r²SCAN run on trigonal Al3CuMg3Si2 (No. 156) finished: total magnetic moment per atom = 0.00 Bohr magnetons per atom
r2SCAN+rVV10 run on TlGa2VSe6 (P1) finished: total magnetic moment per atom = 0.00 Bohr magnetons per atom
r²SCAN run on Cu2AlRhO4 (C2/m) finished: total magnetic moment per atom = 0.00 Bohr magnetons per atom
r2SCAN+rVV10 run on trigonal BrO3Rb3Sn2 (No. 164) finished: total magnetic moment per atom = 0.00 Bohr magnetons per atom
r²SCAN run on cubic Rh2ScSn (No. 225) finished: total magnetic moment per atom = 0.18 Bohr magnetons per atom
r2SCAN+rVV10 run on orthorhombic Ba2Bi2Sb (No. 44) finished: total magnetic moment per atom = 0.00 Bohr magnetons per atom
r2SCAN+rVV10 run on monoclinic Br9K2Ta3 (No. 12) finished: total magnetic moment per atom = 0.00 Bohr magnetons per atom
r2SCAN+D4 run on orthorhombic Br4Cu3Ga3Se4 (No. 23) finished: total magnetic moment per atom = 0.00 Bohr magnetons per atom
r2SCAN+rVV10 run on rhombohedral BaNa4Sb2 (No. 166) finished: total magnetic moment per atom = 0.00 Bohr magnetons per atom
rev-vdW-DF2 run on rhombohedral NaP3Zn4 (No. 166) finished: total magnetic moment per atom = 0.00 Bohr magnetons per atom
r²SCAN run on ZrHSe (R-3m) finished: total magnetic moment per atom = 0.00 Bohr magnetons per atom
r2SCAN+rVV10 run on tetragonal CaSe4Y2 (No. 122) finished: total magnetic moment per atom = 0.00 Bohr magnetons per atom
r²SCAN run on rhombohedral Cu3Ho5Ru2 (No. 166) (remark: 4f moments left out) finished: total magnetic moment per atom = 0.00 Bohr magnetons per atom
r²SCAN run on Li3SbO4 (I4/mmm) finished: total magnetic moment per atom = 0.00 Bohr magnetons per atom
r2SCAN+rVV10 run on tetragonal AgAuBr4 (No. 140) finished: total magnetic moment per atom = 0.00 Bohr magnetons per atom
PBEsol run on hexagonal NbReSi (No. 189) finished: total magnetic moment per atom = 0.00 Bohr magnetons per atom